Calculated properties

With r2SCAN, we obtain for tetragonal Zn₂Pd₅Cd (No. 139) (on the lattice of CdAg5Zn2) (remark: doubtful) a density of states within about 0.2 eV of the Fermi level of 0.369 states/eV per atom.
Calculations on A15 V₃Ge (No. 223) (+3.6% shear strain between [110] and [001]) with r2SCAN yield a density of states within about 0.2 eV of the Fermi level of 1.357 states/eV per atom, an energy relative to the unstrained cell of 2.431 meV/atom and a shear stress of 1.922 GPa.
With r2SCAN, we obtain for orthorhombic Ni₄CoPd (No. 47) a density of states within about 0.2 eV of the Fermi level of 1.083 states/eV per atom, a spin polarisation near the Fermi level of -74.40 % and a largest spin moment on one atom of 1.999 μB.
Calculations on LaTiNi2Ge2 (P-3m1) with WC yield a density of states within about 0.2 eV of the Fermi level of 0.653 states/eV per atom.